compound; symmetry; case; method; remark; result; measured
hexagonal lead monotelluride (PbTe); P6_3/mmc, No. 194; -; PET-OMAD-S (machine-learned potential); -; bulk modulus 37 GPa; PbTe (cubic, Fm-3m): bulk modulus = 41.3 GPa (from single-crystal elastic constants)
monteponite (cadmium monoxide); -; (001) plane strained biaxially by -1.2%; PBEsol; -; lowest optical phonon at the zone centre (negative if imaginary) 221.0 cm⁻¹; -
Ba4AsBr4Cl; Immm; -; optB86b-vdW; doubtful: it includes the strain energy of another functional's geometry; energy of mixing from Ba4AsBr5 and Ba4AsCl5 in the Immm structure 4.841 meV/atom; -
Ba3Ti2S6; I4/mmm; -; PET-OMat-S (machine-learned potential); -; "elastic constant C44 19.19 GPa; Poisson's ratio (Hill average) 0.280; longitudinal speed of sound in a polycrystal 4.485 km/s; transverse speed of sound in a polycrystal 2.478 km/s; elastic Debye temperature 276.3 K"; -